Computed values

r2SCAN predicts that an In atom (neighbours O at 2.03, 2.16, 2.21 and 2.24 Å; nearest metal In at 3.03 Å; 2.46 Å from the defect) at an O vacancy (charge +1; the missing O was bonded to 2 In and 2 Zn; nearest metals In at 2.2 Å, Zn at 2.4 Å, In at 2.5 Å, Zn at 2.6 Å and Ga at 3.7 Å) in low-density amorphous InGaZnO₄ (5.24 g/cm³) (remark: not checked against measurements; a learned potential made the glass; this method's Ga and In couplings were 30 to 70% too small in two measured radicals; the isotropic part lacks core polarization; this form is never the stable one in HSE06) has an isotropic hyperfine constant A_iso of ¹¹⁵In of 1807 MHz, a principal ¹¹⁵In hyperfine coupling constant of least magnitude of 1762 MHz, a ¹¹⁵In A-tensor principal value (middle by absolute value) of 1767 MHz and a principal value of A(¹¹⁵In) with the largest magnitude of 1892 MHz.